| compound | space group | case | functional | volume [Å³ per atom] |
|---|---|---|---|---|
| MgPb2S2Se | P-3m1, trigonal | +1% biaxial strain parallel to (0001) | rev-vdW-DF2 | 25.3 |
| Sn2Cr4CN | P-3m1, trigonal | - | PET-OMat-S (machine-learned potential) | 13.0 |
| Ru9Nb2Ta | P-3m1, trigonal | - | DFT-PBEsol | 14.3 |
| Na5In3O4 | C2/m, monoclinic | - | SevenNet-0 (machine-learned potential) | 17.9 |